Computed values

Q: What does HSE06 give for TaScS4 (space group #10)?
A: The calculated band gap is 0.73 eV.

Task: estimate the r2SCAN+U result for maricite FeNaPO4.
Answer: formation energy -2.27 eV per atom